{"formula": "MnAl", "sg": "Pm-3m", "case": "-1.5% uniaxial strain along [111]", "xc": "HSE06", "DOS within ~0.2 eV of E_F [states/eV per atom]": 0.317, "spin polarization near the Fermi level [%]": -34.05, "largest atomic spin magnetic moment [μB]": 3.439, "experiment": "unstrained MnAl (τ, P4/mmm): ordered moment = 1.94 μB (for Mn)"}
{"formula": "Sn2Sb2Te3S2", "sg": "Cm, #8", "case": "-4.5% biaxial strain parallel to (100)", "xc": "PBEsol", "energy relative to the unstrained structure [meV/atom]": 43.16, "mean in-plane stress (negative in compression) [GPa]": -5.244}